DFT results

| crystal | system | functional | remark | result |
|---|---|---|---|---|
| adsorbed HCOOH → adsorbed COOH + adsorbed H on Ru(101̄5) bearing 1.2 adsorbed chd per nm² | 1.69 nm² cell, chd: 1,3-cyclohexadiene | rev-vdW-DF2 | the saddle is mainly another motion than the bond's breaking | C–H distance in the transition state, breaking bond 1.16 Å; ν‡ (magnitude of the imaginary frequency, fixed slab) 149 cm-1; net atomic Bader charges summed over the adsorbate in the transition state -0.49 e; ΔZPE‡ (forward) -0.05 eV |
| formation of Ni(CH₂CHCH₂)(CH₂CHCH)* and H* from Ni(CH₂CHCH₂)₂* on the Al/Ni-terminated NiAl(110) slab with CH₃ preadsorbed at a surface density of 6.4 nm⁻² | in-plane cell area 0.94 nm² | rev-vdW-DF2 | the barrier may be far too high, as the path may not begin at the reactant's lowest pose | C–H distance in the transition state, breaking bond 1.68 Å; ν‡ (magnitude of the imaginary frequency, fixed slab) 791 cm-1; net atomic Bader charges summed over the adsorbate in the transition state -0.89 e; ΔZPE‡ (forward) -0.15 eV |
| cyclo[CH₂CHCHCHCHCH](ad) → C₆H₆(ad) + H(ad) on iridium (100) | - | rev-vdW-DF2 | - | C–H distance in the transition state, breaking bond 1.33 Å; ν‡ (magnitude of the imaginary frequency, fixed slab) 393 cm-1; net atomic Bader charges summed over the adsorbate in the transition state -0.04 e; ΔZPE‡ (forward) -0.13 eV |
| the reaction CH3CH2O* → CH3CHO* + H* on Pt(111) | - | rev-vdW-DF2 | - | C–H distance in the transition state, breaking bond 1.42 Å; ν‡ (magnitude of the imaginary frequency, fixed slab) 567 cm-1; net atomic Bader charges summed over the adsorbate in the transition state -0.11 e; ΔZPE‡ (forward) -0.17 eV |
| reaction MoO2(acac)2* + O* → MoO2(CH3C(O)CC(CH3)O)(acac)* + OH* on Mo(110) precovered with 9.1 O per nm² | 1.75 nm² cell, acac: acetylacetonate | rev-vdW-DF2 | - | C–H distance in the transition state, breaking bond 1.59 Å; forming H-O bond distance at the TS 1.19 Å; ν‡ (magnitude of the imaginary frequency, fixed slab) 1357 cm-1; net atomic Bader charges summed over the adsorbate in the transition state -2.99 e; ΔZPE‡ (forward) -0.16 eV |